{"compound": "gas-phase dissociation ZnEt(OH) → Zn(OH) + C2H5", "method": "PBE0-D3(BJ)//ωB97X-D3(BJ)", "remark": "not checked against measurements", "0 K bond dissociation energy [eV]": 2.85}
{"compound": "gas-phase dissociation MePO3H2 → CH3P(O)OH + OH", "system": "parent molecule: methylphosphonic acid", "method": "PBE0-D3(BJ)//ωB97X-D3(BJ)", "remark": "not checked against measurements", "0 K bond dissociation energy [eV]": 4.92}
{"compound": "unimolecular decomposition of O₂CH(g) to HCO(g) and O(g)", "system": "parent molecule: the neutral radical of the formato ligand", "method": "B2GP-PLYP-D3(BJ)//ωB97X-D3(BJ)", "remark": "not checked against measurements", "0 K bond dissociation energy [eV]": 4.04}
{"compound": "the gas-phase dissociation CH2FCH2F → CH2FCHF + H", "system": "parent molecule: 1,2-difluoroethane", "method": "PBE0-D3(BJ)//ωB97X-D3(BJ)", "remark": "not checked against measurements", "0 K bond dissociation energy [eV]": 4.02}
{"compound": "unimolecular decomposition of TaCl₃(OH)(g) to TaCl₂(OH)(g) and Cl(g)", "method": "CCSD(T)//ωB97X-D3(BJ)", "remark": "not checked against measurements; a ground state's spin is unsure", "0 K bond dissociation energy [eV]": 4.18}
{"compound": "the gas-phase dissociation PMe2(NHMe) → PMe(NHMe) + CH3", "method": "CCSD(T)//ωB97X-D3(BJ)", "remark": "not checked against measurements", "0 K bond dissociation energy [eV]": 2.94}
{"compound": "unimolecular decomposition of RuOBr₃(g) to RuBr₃(g) and O(g)", "method": "ωB97M-V//ωB97X-D3(BJ)", "remark": "not checked against measurements; unsure, as CCSD(T) disagrees", "0 K bond dissociation energy [eV]": 3.98}
{"compound": "gas-phase dissociation Sn(NHMe)4 → Sn(NHMe)3 + NHMe", "method": "B2GP-PLYP-D3(BJ)//ωB97X-D3(BJ)", "remark": "not checked against measurements", "0 K bond dissociation energy [eV]": 2.70}
{"compound": "the gas-phase dissociation GeEt3 → GeEt2 + C2H5", "method": "PBE0-D3(BJ)//ωB97X-D3(BJ)", "remark": "not checked against measurements", "0 K bond dissociation energy [eV]": 1.96}
{"compound": "unimolecular decomposition of CoOF₂(g) to CoF₂(g) and O(g)", "method": "PBE0-D3(BJ)//ωB97X-D3(BJ)", "remark": "not checked against measurements", "0 K bond dissociation energy [eV]": 1.68}
{"compound": "unimolecular decomposition of TaCl₂Br₃(g) to TaClBr₃(g) and Cl(g)", "method": "r²SCAN-D4//ωB97X-D3(BJ)", "remark": "not checked against measurements", "0 K bond dissociation energy [eV]": 3.69}
{"compound": "SbI → Sb + I (gas phase)", "method": "CCSD(T)//ωB97X-D3(BJ)", "remark": "not checked against measurements", "0 K bond dissociation energy [eV]": 1.91}
{"compound": "unimolecular decomposition of GeF₂(OH)₂(g) to GeF(OH)₂(g) and F(g)", "method": "ωB97M-V//ωB97X-D3(BJ)", "remark": "not checked against measurements", "0 K bond dissociation energy [eV]": 5.36}
{"compound": "unimolecular decomposition of SbH₂Cl(g) to SbHCl(g) and H(g)", "method": "CCSD(T)//ωB97X-D3(BJ)", "remark": "not checked against measurements", "0 K bond dissociation energy [eV]": 2.69}
{"compound": "unimolecular decomposition of SbCl₂I(g) to SbClI(g) and Cl(g)", "method": "CCSD(T)//ωB97X-D3(BJ)", "remark": "not checked against measurements", "0 K bond dissociation energy [eV]": 3.26}
{"compound": "gas-phase dissociation Ta(NEt)F3 → Ta(NEt)F2 + F", "method": "B2GP-PLYP-D3(BJ)//ωB97X-D3(BJ)", "remark": "not checked against measurements", "0 K bond dissociation energy [eV]": 6.50}